PrH3 (space group C2/m), (710) surface; DFT (r2SCAN); surface energy 0.73 J/m²
epsilon-FeSi(221) slab (space group P2₁3, cubic); DFT (r2SCAN); surface energy 2.22 J/m²
Be1 Co2 Ti1(101) slab (space group P4/mmm, tetragonal); DFT (r2SCAN); surface energy 2.71 J/m²
B4 C1(101) slab (space group Cmc2₁, orthorhombic); DFT (r2SCAN) (remark: may be polar); surface energy 3.47 J/m²
As1 Hg1 Na1(303̄1) slab (space group P6̄2m, hexagonal); r²SCAN+rVV10; surface energy 0.48 J/m²
Te3 Ti1(101̄) slab (space group P2₁/m, monoclinic); r²SCAN+rVV10; surface energy 0.25 J/m²
Co3NiAlSi3 (space group R3), (11-23) surface, no spin; DFT (r2SCAN); surface energy 2.15 J/m²
AgNiPd3Se4 (space group P21), (10-2) surface, no spin; DFT (r2SCAN); surface energy 0.64 J/m²
Nb2 O9 V4(101̄) slab (space group P1, triclinic); DFT (r2SCAN); surface energy 1.45 J/m²
Co1 Cr1 Si4 Th1 Y1(105) slab (space group Pmmn, orthorhombic); DFT (r2SCAN); surface energy 1.54 J/m²
Co1 Ge1 Mn4(110) slab (space group P4₂/mmc, tetragonal); DFT (r2SCAN); surface energy 1.39 J/m²
AgScS2 (space group I41md), (100) surface; DFT (r2SCAN); surface energy 0.41 J/m²
Mg2 N8 Si5(101̄) slab (space group Cc, monoclinic); DFT (r2SCAN) (remark: may be polar); surface energy 2.36 J/m²
Eu2 Lu1 S3(101̄2) slab (space group P3̄m1, trigonal); DFT (r2SCAN); surface energy 0.59 J/m²
B3 Co4 Ni3(101̄0) slab (space group P6₃mc, hexagonal); DFT (r2SCAN); surface energy 2.42 J/m²
F4 O5 P2 Zr1(001) slab (space group P2₁/m, monoclinic); r²SCAN+rVV10; surface energy 0.10 J/m²
As2 Ba1 Hg2 O8(010) slab (space group P2₁/c, monoclinic); DFT (r2SCAN); surface energy 0.31 J/m²
C2 Nb3(102) slab (space group Fddd, orthorhombic); DFT (r2SCAN); surface energy 2.47 J/m²
ordered K₀.₇₅Li₀.₂₅Ge(111) slab (space group Pnma, orthorhombic); DFT (r2SCAN); surface energy 0.32 J/m²
Na4LiH5 (space group Immm), (105) surface; DFT (r2SCAN); surface energy 0.24 J/m²
Co1 Ni2 Si3 V3(122) slab (space group Amm2, orthorhombic); DFT (r2SCAN); surface energy 2.48 J/m²
Nb1 Se6 V1(102̄) slab (space group Pm, monoclinic); r²SCAN+rVV10; surface energy 0.23 J/m²
Cs4InSn2Bi (space group C2/c), (10-1) surface; DFT (r2SCAN); surface energy 0.20 J/m²
B2 VRu(211) slab (space group Pm3̄m, cubic); DFT (r2SCAN); surface energy 2.70 J/m²